Computed values

## Ca9In3O2 (space group C2/m), neutral O vacancy, O-rich
r2SCAN results
energy of formation: 6.90 eV

## nordenskiöldine (CaSnB₂O₆), neutral vacancy on the Sn sublattice, Sn-rich
r2SCAN results
energy of formation: 12.57 eV

## Zn₃Sr₄F₁₄ (space group No. 189), neutral vacancy on the F sublattice, site 2d at 1/3 2/3 0.5, F-rich
r2SCAN results
remark: Another defect let the crystal relax to a form that is 2 meV per atom lower, so the crystal is unstable at 0 K, and these numbers are for the undistorted form
energy of formation: 5.30 eV

## langasite NbFe₃Ba₃Si₂O₁₄, neutral vacancy on the Ba sublattice, Ba-rich
r2SCAN+U results
energy of formation: 10.15 eV

## η-Zn₂Mg (space group No. 194), neutral vacancy on the Zn sublattice, site 6h at 0.83 0.66 0.25, Zn-rich
r2SCAN results
energy of formation: 0.66 eV

## Ir₃Ba₄O₁₀ (space group No. 64), neutral vacancy on the O sublattice, site 16g at 0.23 0.11 0.97, O-rich
r2SCAN results
energy of formation: 3.07 eV

## NbTa₃Li₄O₁₂ (space group No. 146), neutral vacancy on the Nb sublattice, Nb-rich
r2SCAN results
energy of formation: 14.62 eV

## Ag3AsO4 (space group P-43n), neutral O vacancy, O-rich
r2SCAN results
energy of formation: 1.76 eV